First-principles data

## NiCu3 (space group Pm-3m), (111) surface
RPBE results
remark: on (111), with the saddle 0.13 eV below the gas
dissociative adsorption barrier of gas-phase H2S (RPBE): 0.00 eV